{"formula": "W2C", "sg": "P-31m", "case": "dissolved Re, rich limits set by the pure elements or spontaneous vacancies, ignoring other compounds", "xc": "PBEsol on r2SCAN geometries", "remark": "not checked against measurements", "activation energy for interstitial diffusion at equilibrium under W-rich conditions, referenced to the most stable site [eV]": 6.29, "activation energy for interstitial diffusion at equilibrium under C-rich conditions, referenced to the most stable site [eV]": 6.39}
{"formula": "polar orthorhombic (Pca21) HfO2 with Y on 9.38% of the cation sites and V on 9.38% of the cation sites", "case": "stress-free, one quasi-random Hf26Y3V3O64 cell", "xc": "HSE06", "remark": "not checked against measurements; the polar phase is strongly distorted; uncertain, as one strain is very soft", "isotropic aggregate bulk modulus, (KV + KR)/2 [GPa]": 131, "isotropic aggregate shear modulus, (GV + GR)/2 [GPa]": 44}
{"formula": "first transition state in the aqueous oxidation of the Si-Ge bond of SiH2(OH)-GeH3 (a cluster model of SiGe) by H2O2 with HCl", "case": "3 further explicit waters, etchant at 1 mol/L, its parts already together, multistep oxidation; at this point: Si-O forms and 2 H transfers", "xc": "ωB97M-V/SMD//B3LYP-D4", "Si-Ge Wiberg bond order (bond to the leaving group)": 0.97, "q_IAO(central Si) [e]": 0.84, "IAO charge on the leaving Ge [e]": 0.19, "Wiberg index of the developing Si···O bond": 0.22}
{"formula": "bixbyite In2O3", "sg": "Ia-3", "case": "Se on O's site, net spin 1 μB at charge +5 and 0 μB at charge +4", "xc": "r2SCAN", "remark": "it has rearranged away from the named sites; one charge is never the lowest (negative U); an unsure charge correction; one charge would lose its carrier to a band; the host also self-traps holes; such energies were too low in their lab check", "Franck-Condon photoionization energy for hole release from charge +5 [eV]": 0.34}
{"formula": "aqueous cleavage of the Si-O bond of Si(CH3)2-O in the ring Si(CH3)2O(SiH2O) (a cluster model of a low-k organosilicate) by F⁻", "case": "3 further explicit waters, etchant at 1 mol/L, associative path", "xc": "r2SCAN-D4/SMD//B3LYP-D4", "remark": "this method missed its lab check", "free energy of the Si–F bond-forming transition state TS1 relative to the isolated reactants at 25 °C [kJ/mol]": 32.9, "G_rel of the intermediate (adduct, 25 °C, separated reactants as reference) [kJ/mol]": 2.0, "ΔG_TS2 relative to the free reactants (Si-O breaking, T = 25 °C) [kJ/mol]": 6.1, "relative free energy of the product complex (PC) at 25 °C, with the sum of the isolated reactants set to zero [kJ/mol]": -66.5}
{"formula": "oxygen vacancy (V_O) in the vicinity of the β-Ga2O3(010)/amorphous SiO2 interface", "case": "0.4 Å into the amorphous SiO2 from interface 1, at a site bonded to 2 Ga + 1 Si", "xc": "HISS", "remark": "one site in one model; a metastable level in HSE06; not converged with the cell's size; the same calculation in HSE06 missed its lab check", "(+2/+1) charge-state transition level above the valence-band edge of β-Ga2O3 [eV]": 4.48, "(+1/0) charge-state transition level above the valence-band edge of β-Ga2O3 [eV]": 3.10}
{"formula": "monoclinic ZrO2, space group P21/c, with Mg on 6.25% and Ta on 12.5% of cation sites", "case": "stress-free, one quasi-random Zr26Ta4Mg2O64 cell", "xc": "HSE06 on r2SCAN+rVV10 geometries", "remark": "not checked against measurements", "energy of the highest filled state with respect to the polar Pca2_1 phase's, with the anions as the alignment reference [eV]": -0.15, "anion-aligned conduction band edge, with the polar Pca21 phase's conduction band edge as zero [eV]": -0.15}
{"formula": "bare rutile SnO2(110)", "case": "ordered monolayer of the carboxylic acid C12H24O3 (R-COOH → RCOO* + H*, R = 11-hydroxyundecyl, H* on a surface anion), 3.11 molecules per nm², 2 per cell", "xc": "rev-vdW-DF2", "remark": "not checked against measurements; sensitive to the slab's thickness", "grafting energy per molecule from the vapour onto the ungrafted surface (favourable when negative) [eV]": -3.22, "reaction energy per unit area relative to the uncoated surface and gas-phase molecules (negative = favorable) [eV/nm²]": -10.0}
{"formula": "rhombohedral bismuth selenide", "case": "nickel incorporated on the bismuth sublattice (Ni_Bi)", "xc": "DD-RSH-CAM", "remark": "this charge state isn't settled", "shortest Ni–Se bond length, q = -1 [Å]": 2.64, "Ni dopant offset from the lattice site at q = -1 [Å]": 0.20}
{"formula": "Cl-doped amorphous In-Ga-O (one Cl_O, In:Ga = 1:5)", "case": "at an O site originally bonded to Ga at 1.84 Å, Ga at 1.84 Å, Ga at 1.92 Å", "xc": "HISS", "remark": "a learned potential made the glass; not checked against measurements; one site in one model; includes a lasting rearrangement of the glass", "Fermi level, counted upwards from the conduction band minimum, at which the ion takes two electrons and parts into a neutral O vacancy and a distant ion (charge +1) [eV]": -0.03}
{"formula": "relaxed-Si0.25Ge0.75(001)/SiO2 heterostructure", "case": "O atom (bonded to 2 Si at 1.62 to 1.67 Å with an angle of 119°; 3.1 Å from the defect's centre; 0.4 Å into the amorphous SiO2 from the interface) at a Ge dangling bond (backed by two Si and one Ge) (charge 0; spin moment 1 μB; 1.4 Å into the Si0.25Ge0.75 from the interface) in a stack", "xc": "PBEsol ΔSCF on HSE06 geometries", "remark": "atoms' shifts narrowly missed their lab check; one small model of the interface; the alloy is an ordered stand-in", "initial-state (IS) core-level shift ΔEIS of O 1s, with the mean binding energy inside the defect-free amorphous SiO2 taken as zero [eV]": -0.16, "final-state contribution to the O 1s core-level shift relative to the mean line inside defect-free amorphous SiO2 [eV]": -1.21}
{"formula": "otherwise H-covered Si(110)", "case": "band of the Si-H stretch of SiH bonded to three Si (one mode per cell) at the reacting site after the step Ge2H6(g) → Ge2H5* + H* (at two bonded surface atoms (bare Si and bare Si)), 1.3 nm² cell", "xc": "PBEsol", "remark": "not checked against measurements; the product may have lower forms; rough, from few k-points", "IR band intensity per simulation cell (sum over both field directions parallel to the surface) [km/mol]": 57}